UGa3 (space group Pm-3m), Cd substituting for Ga, 1 in 24 by hybrid DFT (HSE06) => substitution energy 0.61 eV
Mo2 S8 Ti1 W1 (space group P3m1), Cr atom occupying a Mo lattice site (site 1 of 2), 1 in 6 by HSE06+D3(BJ) => substitution energy 1.92 eV
In<sub>3</sub>GaAl<sub>4</sub>N<sub>8</sub> (space group #156), phosphorus atom occupying a nitrogen lattice site (site 2 of 8), 1 in 32 by mBEEF (remark: doubtful: it includes the strain energy of another functional's geometry) => substitution energy 1.38 eV
HfZrTaSi<sub>6</sub> (space group #3), tungsten atom occupying a tantalum lattice site, 1 in 4 by r2SCAN+SOC (remark: doubtful: it includes the strain energy of another functional's geometry) => substitution energy 0.67 eV
LaCoAl<sub>6</sub> (space group #123), gallium atom occupying an aluminum lattice site (5-fold site), 1 in 24 by DFT-PBEsol => substitution energy -0.58 eV
Mg<sub>2</sub>Rh<sub>5</sub>GaB<sub>2</sub> (space group #127), carbon atom occupying a boron lattice site, 1 in 8 by hybrid DFT (HSE06) => substitution energy 1.97 eV
WMoS<sub>2</sub>Te<sub>2</sub> (space group #6), arsenic atom occupying a tellurium lattice site (site 2 of 4), 1 in 8 by PET-OMat-S (machine-learned potential) (remark: doubtful: it includes the strain energy of another functional's geometry) => substitution energy 0.52 eV
VNi<sub>2</sub>Ga (space group #139), niobium atom occupying a vanadium lattice site, 1 in 8 by DFT (r2SCAN) (remark: doubtful) => substitution energy -0.10 eV